{"compound": "Hf2SnZrSi2O12", "space_group": "C2", "system": "-2% uniaxial strain along [010]", "method": "DFT (PBE)", "remark": "doubtful", "hole mass (harmonic mean over directions) [m_e]": 3.065}
{"compound": "LiBF4", "space_group": "Cmcm", "method": "RPBE", "remark": "doubtful", "hole mass (harmonic mean over directions) [m_e]": 6.768}
{"compound": "SnPbO3", "space_group": "Pm-3m", "system": "on the lattice of PbTiO3", "method": "r2SCAN+rVV10", "hole mass (harmonic mean over directions) [m_e]": 0.647}
{"compound": "CdCO3", "space_group": "Pnma", "method": "rSCAN", "remark": "doubtful", "hole mass (harmonic mean over directions) [m_e]": 2.181}
{"compound": "h-BN", "system": "-1% biaxial strain in the (0001) plane", "method": "rev-vdW-DF2", "remark": "doubtful", "hole mass (harmonic mean over directions) [m_e]": 1.148}
{"compound": "α-SnBaP2O8", "system": "-4.5% uniaxial strain along [010]", "method": "DFT (PBE)", "remark": "doubtful", "hole mass (harmonic mean over directions) [m_e]": 1.963}
{"compound": "Nb2SrLi2O7", "space_group": "I4/mmm", "system": "+1.5% uniaxial strain along [001], other dimensions held", "method": "DFT-LDA", "hole mass (harmonic mean over directions) [m_e]": 1.711}
{"compound": "Cs3SbAsBr9", "space_group": "P3m1", "system": "on the lattice of Cs3SbAsI9", "method": "DFT (PBE)", "hole mass (harmonic mean over directions) [m_e]": 2.926}
{"compound": "BaCaHf2O6", "space_group": "P4/mmm", "method": "r2SCAN meta-GGA", "remark": "doubtful", "hole mass (harmonic mean over directions) [m_e]": 1.235}
{"compound": "HfZr2SiO8", "space_group": "P-4m2", "system": "on the lattice of HfZr2TiO8", "method": "DFT (PBEsol)", "remark": "doubtful", "hole mass (harmonic mean over directions) [m_e]": 2.250}
{"compound": "SnHfSr2O6", "space_group": "P4/m", "method": "DFT (PBEsol)", "hole mass (harmonic mean over directions) [m_e]": 1.134}
{"compound": "GaAl2In3P3As3", "space_group": "Cm", "system": "-3% uniaxial strain along [001], other dimensions held", "method": "DFT (PBEsol)", "hole mass (harmonic mean over directions) [m_e]": 0.242, "energy relative to the unstrained cell [meV/atom]": 8.764, "uniaxial stress, positive in tension [GPa]": -3.891}